Calculations on Mo1 S4 Ti1 (#187) (-0.5% [1-100] uniaxial strain) with GFN1-xTB (tight binding) (remark: doubtful: it relaxed to a cell whose proportions differ from the given one's by over 8%) yield an elastic strain energy of 0.148 meV/atom and a uniaxial tensile stress (negative in compression) of -0.606 GPa.
With DFT (PBEsol), we obtain for Ni4 Zn1 Zr1 (#216) ((110) biaxial strain, ε = +0.8%) a density of states within about 0.2 eV of the Fermi energy of 0.622 states/eV per atom, an elastic strain energy of 1.548 meV/atom and a mean biaxial stress (tension positive) of 2.489 GPa.
With DFT (LDA), we obtain for Al1 In1 N6 Sc3 Y1 (#25) an electron effective mass m* of 0.35 m_0.
Calculations on Co1 Fe1 Ni1 (#44) ((001) biaxial strain, ε = +1%) with MACE-MPA-0 (machine-learned potential) yield an elastic strain energy of 2.236 meV/atom and a mean biaxial stress (tension positive) of 3.127 GPa.
Calculations on a two-dimensional structure of ordered InSe0.5S0.5 (both in-plane lattice constants changed by +2.4%) with MS2 (remark: doubtful) yield an IP of 6.3 eV.
Calculations on ordered InAs0.5Sb0.5 (#115) with revPBE yield a volume per atom of 33 Å^3/atom.
Calculations on ordered Hg0.5Zn0.5Se (#186) (lattice parameters set to HgZnS2 values) with PBE0 yield a theoretical electronic band gap of 1.5 eV.
With DFT (PBE), we obtain for Al2 Ga1 In1 O8 Zn2 (#6) a ΔH_f of -2.1 eV atom⁻¹.